DFT results

Calculations on the gas-phase protolysis Pt(MeCp)(CH3)2Cl + HCl → Pt(MeCp)(CH3)Cl2 + CH4 with ωB97M-V//ωB97X-D3(BJ) (remark: this method missed its lab check on transition metals' reaction enthalpies) yield a reaction enthalpy at 298 K of -51.2 kJ/mol, a Gibbs energy of reaction at 100 °C and 1 bar of -48.0 kJ/mol, a Gibbs energy of reaction at 200 °C and 1 bar of -47.2 kJ/mol, a Gibbs energy of reaction at 300 °C and 1 bar of -46.3 kJ/mol and a Gibbs energy of reaction at 400 °C and 1 bar of -45.3 kJ/mol. Calculations on the reaction Mo(C6H6)2(g) + 4 SiH2I2(g) → MoSi2(s) + 2 C6H6(g) + 2 SiI4(g) + 4 H2(g) with ωB97M-V with measured sublimation enthalpies and rev-vdW-DF2's formation energy of the solid (remark: this method missed its lab check) yield a reaction enthalpy at 298 K of -3.76 eV.